First-principles data

Task: estimate the r²SCAN result for a Zn atom (bonded to 4 O; 2.84 Å from the defect) at interstitial H (charge +1; as a hydroxyl; nearest metals Zn at 2.6 Å, Ga at 2.7 Å, In at 2.7 Å, Zn at 2.7 Å and Zn at 2.8 Å) in a-InGaZnO<sub>4</sub> obtained at a quenching rate of 270 K ps⁻¹ (remark: such values missed their lab check; a learned potential made the glass).
Answer: quadrupole coupling C_Q of ⁶⁷Zn 21.5 MHz and field-gradient asymmetry η 0.56

Q: What does ωB97M-V//r²SCAN+rVV10 give for the etch step (*O)3SiF + HF(g) + H2O(g) → (*O)2SiF2 + *OH + H2O(g) (HF breaking the Si-O back bond, with H2O as the proton's relay) on α-quartz SiO2(10-10) with 7.6 vicinal silanols per nm² (1.31 nm² surface cell) (remark: not checked against measurements; the reference surface relaxed to a lower form)?
A: The co-adsorption energy of both molecules before reaction (negative if bound) is -1.26 eV, the reaction energy (from the separated reactants to the separated products) is 0.10 eV, the reaction energy (from the separated reactants to the separated products, at the best site found) is -0.33 eV and the reaction energy (from the separated reactants to the adsorbed products, before desorption) is -0.38 eV.